crystal  space group  theory  result
LaRuSi₃  #107  LDA  density 6.19 g/cm³; energy above competing phases -15 meV/atom; states at Fermi level 0.37 per eV per atom
CsRbBa2Hf2Ta2O12  Pmma  r2SCAN  density 7.63 g/cm³; energy above competing phases 50 meV/atom; cohesive energy 6.63 eV/atom
Cs₂W₃O₈F₄  #5  r2SCAN  density 5.55 g/cm³; energy above competing phases 18 meV/atom; cohesive energy 5.64 eV/atom
ZnInAl₄As₅Te  #7  r2SCAN  density 4.45 g/cm³; energy above competing phases 25 meV/atom; cohesive energy 3.46 eV/atom
Rb2ZnSe2  Ibam  r2SCAN+rVV10  density 4.16 g/cm³; energy above competing phases -48 meV/atom; cohesive energy 2.97 eV/atom
KSc₂Hf₃B₈O₂  #164  r2SCAN  density 7.47 g/cm³; energy above competing phases 80 meV/atom; cohesive energy 6.66 eV/atom; states at Fermi level 0.23 per eV per atom
RbHfAsSe  #160  r2SCAN  density 6.37 g/cm³; cohesive energy 4.38 eV/atom
antimony thiophosphate  #2  r2SCAN+rVV10  density 3.03 g/cm³; energy above competing phases -63 meV/atom; cohesive energy 3.43 eV/atom
Pb₂YSbO₆  #146  r2SCAN  density 8.21 g/cm³; energy above competing phases 16 meV/atom; cohesive energy 4.97 eV/atom
Ir₂AgAs₂Cl  #139  r2SCAN  density 8.77 g/cm³; energy above competing phases 94 meV/atom; cohesive energy 4.42 eV/atom; states at Fermi level 0.15 per eV per atom
CoRh₃  #221  r2SCAN  density 11.49 g/cm³; energy above competing phases 35 meV/atom; cohesive energy 5.24 eV/atom; states at Fermi level 0.98 per eV per atom
GaSn₂Bi  #122  r2SCAN+rVV10  density 6.42 g/cm³; energy above competing phases 50 meV/atom; cohesive energy 3.05 eV/atom; states at Fermi level 0.09 per eV per atom